DFT results

Calculations on an O vacancy near the interface of Al2O3 on In-terminated InP(001) (4.6 Å into the amorphous Al2O3 from interface 1, the upper cation-terminated (001) face of InP against Al2O3, at a site bonded to 3 Al) with HSE06 (remark: one site in one model; one charge is only metastable; a charge may be bound only by the small cell; this method missed its lab check; includes rebonding) yield a vertical charge transition level above the InP VBM (charge 0 → +1) of 0.39 eV, a Franck-Condon shift in the final state of the 0 → +1 charge transition of 2.13 eV and a mass-weighted atomic displacement on charge capture or emission, ΔQ (+1/0) of 11.4 amu^½ Å.